Crystal & Space group & System & Theory & Remark & Work function [eV] & measured \\
\hline
(010)-oriented La$_{2}$ZnSi surface & P2$_{1}$/m & 4.1 Å film & vdW-DF3-opt1 & - & 2.70 & - \\
YScSi & I4/mmm & (001) surface, 7.6 Å film & MS1 & - & 2.46 & - \\
VMo2CrN4 & P-6m2 & (11-20) surface, 4.1 Å film & HSE & - & 4.07 & - \\
ScAu2Zn & Fm-3m & (110) surface, 9.2 Å film & optPBE-vdW & - & 4.24 & - \\
(11$\bar{2}$0)-oriented LuScO$_{2}$ surface & R$\bar{3}$m & 8.6 Å film & r²SCAN & - & 2.61 & - \\
(10$\bar{1}$0)-oriented Sc$_{2}$Rh$_{4}$ZnSn surface & R$\bar{3}$m & 5.1 Å film & GGA-PBEsol & - & 3.97 & - \\
(101)-oriented Ti$_{2}$Ge surface & I4/mcm & 7.8 Å film & LDA & - & 3.75 & - \\
FeSi & - & (110) slab, about 14 Å thick, with Mn for the outermost Fe & PBEsol+SOC & - & 4.86 & - \\
BiSb$_{3}$Se$_{4}$Te$_{2}$ & - & phosphorus incorporated on the tellurium sublattice (PTe) (next to 1 Bi and 5 Sb) in a sheet, 1 in 4 & GGA-PBEsol & doubtful & 5.50 & - \\
(001)-oriented LaZr$_{2}$Sn surface & Cmcm & 6.6 Å film & AM05 & - & 2.70 & - \\
Pd6Cu2Ge & P-62m & (10-10) surface, 18.8 Å film & GGA-PBEsol & - & 4.93 & - \\
NbMo$_{2}$Al$_{8}$ & - & (100) slab, about 14 Å thick (on the ordered crystal's own axes), with Cu for the outermost Al & GGA-PBEsol & - & 4.54 & - \\
Pd$_{5}$Au$_{7}$ & - & (100) slab, about 13 Å thick ({10-12} on the underlying hexagonal axes), with Ni for the outermost Au & HISS & - & 4.89 & - \\
(110)-oriented Cr$_{5}$Ir surface & P4/mmm & 8.0 Å film & GGA-PBEsol & doubtful & 5.11 & - \\
(11$\bar{2}$0)-oriented HfAuAl surface & P6$_{3}$/mmc & 8.9 Å film & SCAN+rVV10 & - & 4.74 & - \\
(10$\bar{1}$0)-oriented HfN surface & P6$_{3}$/mmc & 8.1 Å film & vdW-DF-cx & - & 3.23 & HfN (Fm-3m): work function = 3.7 eV \\